Calculated properties

We ran HISS on the (010) surface plane of Ga$_{2}$AlBAs$_{4}$ (No. 8) (film 7.7 angstroms in thickness) and found that its conduction band minimum below the vacuum level is 4.1 eV.

We ran HSE06 on the (110) surface plane of Al$_{2}$GeSe (No. 122) (film 8.1 angstroms in thickness) and found that its conduction band minimum below the vacuum level is 4.0 eV.

We ran r2SCAN+SOC on the (001) surface plane of Sc$_{2}$GeTe$_{4}$ (No. 2) (film 12.8 angstroms in thickness) and found that its conduction band minimum below the vacuum level is 4.6 eV.

When the (110) surface of HgZnTe2 (I-42d) (11.1 Å film) is calculated with r2SCAN+rVV10, the conduction band minimum below the vacuum level is 3.9 eV.